Calculated properties

Q: What does transition-state theory on optB88-vdW//r2SCAN+rVV10 give for the reaction Ru(tmm)(CO)3 → Ru(tmm)(CO)2* + CO* (Ru(tmm)(CO)3 = tricarbonyl(trimethylenemethane)ruthenium) at a full inhibitor layer of benzenethiol (bound by PhSH → C6H5* + S* + ½ H2; 1.9 per nm²), less one molecule per cell, on bare Ru(0001) surface (lateral cell area 1.57 nm², under 10 Pa of gas) (remark: not checked against measurements; from a constrained structure, not a true saddle; with estimated vibrations)?
A: The Arrhenius activation energy of the reaction from the adsorbed state (250 °C) is 0.21 eV, the log10 of the rate constant of the reaction from the adsorbed state in s⁻¹ (250 °C) is 11.1, the log10 of the reverse rate constant in s⁻¹ (250 °C) is 8.8 and the log10 of the forward rate per site in s⁻¹, ignoring the reverse reaction (250 °C) is 4.2.

Task: estimate the transition-state theory on ωB97M-V//r2SCAN+rVV10 result for the reaction O-H* + Ru(EtCp)2 → O-Ru(EtCp)* + EtCpH (Ru(EtCp)2 = bis(ethylcyclopentadienyl)ruthenium) at a full inhibitor layer of methanesulfonic acid (bound by MeSO3H + OH* → CH3SO3* + H2O; 3.4 per nm²) on non-crystalline SiO₂ with 4.1 surface OH groups per square nanometer (lateral cell area 1.45 nm², under 10 Pa of gas) (remark: not checked against measurements; a spectator ligand has slipped on or left its metal; one patch of a glass that a learned potential made; the slab has a lower form; with estimated vibrations).
Answer: Arrhenius activation energy of the reaction from the adsorbed state (250 °C) 4.16 eV, log10 of the rate constant of the reaction from the adsorbed state in s⁻¹ (250 °C) -29.0, log10 of the reverse rate constant in s⁻¹ (250 °C) 11.7 and log10 of the reaction probability per collision (250 °C) -39.9

Q: What does transition-state theory on r2SCAN+rVV10 give for the reaction [C4H10O3P]H* + MoCl5 → [C4H10O3P]MoCl4* + HCl at a full inhibitor layer of butylphosphonic acid (bound by BuPO3H2 → PC4H10O3* + ½ H2; 5.4 per nm²) on bare W(110) surface (lateral cell area 1.48 nm², under 10 Pa of gas) (remark: not checked against measurements; each molecule is taken to wait as the bound ion; from a constrained structure, not a true saddle; the adsorbed precursor is ionized, so this holds only at about one per cell; with estimated vibrations)?
A: The Arrhenius activation energy of the reaction from the adsorbed state (400 °C) is 2.38 eV, the log10 of the prefactor of the reaction from the adsorbed state in s⁻¹ (400 °C) is 11.4 and the log10 of the rate constant of the reaction from the adsorbed state in s⁻¹ (400 °C) is -6.5.

Task: estimate the transition-state theory on rev-vdW-DF2//r2SCAN+rVV10 result for the reaction [C5H7O2]* + Ru(PhEt)(Et-chd) → [C5H7O2]Ru(PhEt)* + Et-chd (Ru(PhEt)(Et-chd) = (1-ethyl-1,4-cyclohexadiene)(ethylbenzene)ruthenium) at a full inhibitor layer of acetylacetone (enol) (bound by Hacac + NH2* → C5H7O2* + NH3; 3.4 per nm²) on a-Si₃N₄ with an areal density of 4.3 per nm² for NH₂ and 4.3 per nm² for NH (lateral cell area 1.16 nm², under 10 Pa of gas) (remark: not checked against measurements; crowded by its periodic images; from a constrained structure, not a true saddle; its edge-sharing tetrahedra may be unusually reactive; one patch of a glass that a learned potential made; the products lie above the transition state; the slab has a lower form; with estimated vibrations).
Answer: Arrhenius activation energy of the reaction from the adsorbed state (250 °C) 2.22 eV and log10 of the rate constant of the reaction from the adsorbed state in s⁻¹ (250 °C) -5.9

Task: estimate the transition-state theory on ωB97M-V//r2SCAN+rVV10 result for the reaction O-H* + MoO2Cl2 → O-MoO2Cl* + HCl on non-crystalline HfO₂ with 6.7 surface OH groups per square nanometer (lateral cell area 1.19 nm², under 10 Pa of gas) (remark: r2SCAN+rVV10 missed its lab check on sticking probabilities; a lower path may exist; one patch of a glass that a learned potential made; with estimated vibrations).
Answer: Arrhenius activation energy of the reaction from the adsorbed state (250 °C) 0.70 eV, log10 of the rate constant of the reaction from the adsorbed state in s⁻¹ (250 °C) 6.6, log10 of the reverse rate constant in s⁻¹ (250 °C) 11.1 and log10 of the reaction probability per collision (250 °C) 0.0

Task: estimate the transition-state theory on r2SCAN+rVV10 result for the reaction [C6H6N]* + Mo(C6H6)2 → [C6H6N]Mo(C6H6)* + C6H6 at a full inhibitor layer of aniline (bound by aniline + OH* → C6H6N* + H2O; 4.5 per nm²), less one molecule per cell, on non-crystalline Al₂O₃ with 7.2 surface OH groups per square nanometer (lateral cell area 1.11 nm², under 10 Pa of gas) (remark: not checked against measurements; from a constrained structure, not a true saddle; one patch of a glass that a learned potential made; the slab has a lower form; the true top may be higher; with estimated vibrations).
Answer: Arrhenius activation energy of the reaction from the adsorbed state (250 °C) 2.55 eV, log10 of the prefactor of the reaction from the adsorbed state in s⁻¹ (250 °C) 13.5 and log10 of the rate constant of the reaction from the adsorbed state in s⁻¹ (250 °C) -11.1